According to DFT-r2SCAN, tetragonal Zn3AuPdNi (I4/mmm, tetragonal) (-1.5% biaxial strain parallel to (110)) has a strain normal to the (110) plane of 2.257 %. According to DFT-r2SCAN, a sheet of CrOCl (+1% uniaxial strain in its plane, at right angles to a shortest lattice vector, other dimensions held) has a largest spin moment on one atom of 2.916 μB, an energy relative to the unstrained cell of 1.115 meV/atom and a uniaxial stress, positive in tension of 1.912 N/m. According to PET-OMAD-S (machine-learned potential), trigonal MoV2CrN4 (P-3m1, trigonal) (+1% biaxial strain parallel to (0001)) has a volume of 8.7 Å³/atom. According to DFT-PBEsol, tetragonal Mn2WGe (P4/mmm, tetragonal) has a reflectance at 589 nm of 63.03 %, a refractive index at 193 nm of 1.585 and an extinction coefficient at 193 nm of 2.850. According to AM05, Ge9C (I-4) has a formation energy of 0.18 eV/atom. According to SevenNet-l3i5 (machine-learned potential), monoclinic ZnCuP2O7 (C2/c, monoclinic) has a formation energy of -1.76 eV/atom. At the MACE-MPA-0 (machine-learned potential) level, tetragonal AgGdMg2 (I4/mmm, tetragonal) (at 3 GPa) shows a volume of 21.4 Å³/atom. At the DFT-r2SCAN level, orthorhombic Cu2MgSiSe4 (Pmn21, orthorhombic) (under uniaxial strain of +1% in the [010] direction) shows a calculated band gap of 1.33 eV. According to r²SCAN+D3(BJ), triclinic C10H12O8 (P-1, triclinic) (at 6 GPa) has a mean electron effective mass of 3.61 m_e. At the PET-MAD-S 1.6+D3(BJ) (machine-learned potential) level, orthorhombic AlAgO2 (Pna21, orthorhombic) (-1% biaxial strain parallel to (001)) shows an energy relative to the unstrained cell of 0.883 meV/atom and a mean in-plane stress, positive in tension of -1.015 GPa. At the DFT-r2SCAN level, Bi3RuTi2O9 (P-3m1) shows a formation energy of -1.76 eV/atom. According to SCAN, MoW6 (C2/m) (at 3 GPa) has a calculated band gap of 0.00 eV. At the PBEsol+DMFT level, monoclinic W5V2 (C2/m, monoclinic) shows a largest lasting moment of a d shell in the paramagnet of 0.074 μB, a largest instantaneous moment of a d shell of 1.781 μB and a mass enhancement of the quasiparticles of 1.082. At the RS-DDH level, CH3N3O2S (P-1) (at 0.5 GPa) shows a calculated band gap of 7.49 eV. According to HSE06+D3(BJ), monoclinic MnBr2 (C2/m, monoclinic) has a net magnetic moment of 0.00 μB/atom. According to revTPSS, CdY2S4 thiospinel has a formation energy of -1.73 eV/atom.